Computed values

crystal  symmetry  system  theory  remark  result
La3YGa4  P4/mmm  neutral C interstitial, 32-atom supercell, elemental reference states  SOGGA  doubtful: it includes the strain energy of another functional's geometry  defect formation energy 0.3 eV
YScMn2CSi2  Cm  Ni at the Mn position (site 1 of 2), site fraction 1/8  r2SCAN meta-GGA  -  substitution energy -0.3 eV
PbS2(001)  Pnnm  slab thickness = 10.9 Å  HSE06 hybrid DFT  -  surface energy 0.3 J/m²
ordered Hg0.5Zn0.5Te(100)  Pna2_1  slab thickness = 3.8 Å  DFT (PBEsol)  -  surface energy 0.2 J/m²